When a S interstitial defect in cobalt monosilicide (CoSi) (P2₁3) is calculated with r²SCAN (remark: not checked against measurements; a host atom left its site as it relaxed; may not be converged with the cell's size), the formation energy above that of the most favorable S site, at the Co-rich extreme where the formation energy of a native defect falls to zero is 5.98 eV, the formation energy above that of the most favorable S site, at the Si-rich extreme where the formation energy of a native defect falls to zero is 4.30 eV and the defect formation energy relative to the lowest-energy S site, with chemical potentials halfway between their extremes is 5.14 eV. We ran r²SCAN on off-center S on the Au site in gold (Au) (Fm3̄m) (remark: not checked against measurements) and found that its formation energy above that of the most favorable S site is 0.00 eV. When a S substitutional on Si in nickel monosilicide (NiSi) (Pnma) is calculated with RPBE (remark: not checked against measurements), the formation energy above that of the most favorable S site, at the Ni-rich extreme where the formation energy of a native defect falls to zero is 0.00 eV, the formation energy above that of the most favorable S site, at the Si-rich extreme where the formation energy of a native defect falls to zero is 0.52 eV and the defect formation energy relative to the lowest-energy S site, with chemical potentials halfway between their extremes is 0.00 eV. We ran PBEsol on a S substitutional on Cu in copper dialuminide (CuAl₂) (I4/mcm) (remark: not checked against measurements) and found that its formation energy above that of the most favorable S site, at the Cu-rich extreme where the formation energy of a native defect falls to zero is 1.33 eV, its formation energy above that of the most favorable S site, at the Al-rich extreme where the formation energy of a native defect falls to zero is 0.14 eV and its defect formation energy relative to the lowest-energy S site, with chemical potentials halfway between their extremes is 0.67 eV. When S on Nb's site in Nb (Im-3m) is calculated with r²SCAN (remark: not checked against measurements), the formation energy above that of the most favorable S site is 0.49 eV. When interstitial S in Mo (Im-3m) is calculated with RPBE (remark: not checked against measurements; may not be converged with the cell's size), the formation energy above that of the most favorable S site is 2.40 eV.